At the ωB97X-D3(BJ) level, the formation of PtH(SH)Cl₂(CO)₂ from PtCl₂(CO)₂ and H₂S by gas-phase oxidative addition shows a q_Hirshfeld(Pt) in the first reactant of 0.33 e, a length of the reacting S–H bond in the second reactant of 1.34 Å, a Mayer bond order of the reacting S-H bond in the second reactant of 0.99 and a q(S) (Hirshfeld, second reactant) of -0.13 e.